formula  theory  remark  E_a along the proposed path (from the adsorbed reactant) [eV]
reaction SiN(CH3)2* → N(CH3)2* + Si* on Si-terminated tetragonal WSi2(112)  rev-vdW-DF2  this method missed its lab check; no saddle, as the path falls straight to the products; the top lies below the separated reactants or products  -0.08
the reaction SiFI* → SiI* + F* on Si-terminated tetragonal MoSi2(112)  rev-vdW-DF2  this method missed its lab check; the surface itself rearranges; no saddle was found on the path  0.70
Si3H8* → SiH3SiH2SiH2* + H* on Co/Si-terminated CoSi(100)  RPBE//rev-vdW-DF2  an adsorbate has partly split; it probably has a faster way to split; no saddle was found on the path  0.21
CHCCHCHCCHC* → CCHCHCCHC* + CH* on Ru(10-11)  optB88-vdW//rev-vdW-DF2  the same calculation in rev-vdW-DF2 missed its lab check; no saddle, as the path falls straight to the products  0.25
the reaction Ir(CH3C(O)CC(CH3)O)(C2H4)2* → Ir(C2H4)2* + CH3C(O)CC(CH3)O* on Ir(111)  optB88-vdW//rev-vdW-DF2  the same calculation in rev-vdW-DF2 missed its lab check; no saddle, as the path falls straight to the products; the top lies below the separated reactants or products  -0.13
formation of Mo(N(CH3)2)* and (CH3)3CN* from the adsorbed Mo((CH3)3CN)(N(CH3)2) complex on Mo(110)  r²SCAN+rVV10//rev-vdW-DF2  the same calculation in rev-vdW-DF2 missed its lab check; no saddle was found on the path  0.24
reaction AlCpCl* → AlCl* + (Cp)* on Al-terminated θ-CuAl2(001)  rev-vdW-DF2  this method missed its lab check; no saddle was found on the path  0.20
reaction Rh(C2H4)(Cp)* → Rh(C2H4)* + (Cp)* on Rh(211)  RPBE//rev-vdW-DF2  no saddle, as the path falls straight to the products  0.08